Simulation summary

| crystal | symmetry | case | functional | net magnetic moment [μB per atom] |
|---|---|---|---|---|
| CoLi2GeO4 | P2/m, #10 | - | PBE | 0.38 |
| CrMoC2 | R-3m | +1% biaxial strain in the (0001) plane | LDA | 0.43 |